Calculated properties

[r2SCAN] a-InGaZnO4 (cooling rate 3 K/ps), hydroxyl's O at interstitial H (charge +1) (remark: such values missed their lab check; a learned potential made the glass; some sites include a lasting rearrangement of the glass): unsigned ¹⁷O QCC (C_Q), avg. of 26 sites = 5.36 MHz, minimum magnitude of the ¹⁷O quadrupolar coupling constant C_Q over 26 sites = 2.76 MHz, 26-site maximum of the magnitude of C_Q = eQV_zz/h for O-17 = 7.16 MHz, spread (1 s.d.) in the absolute value of the nuclear quadrupole coupling constant C_Q of ¹⁷O among 26 sites = 1.02 MHz, average magnitude of C_Q = e²qQ/h for ¹⁷O over the 4 sites with a bonding environment of 2 In and 1 Zn = 5.63 MHz, average magnitude of C_Q = e²qQ/h for ¹⁷O over the 3 sites with a bonding environment of 1 In and 1 Ga = 5.32 MHz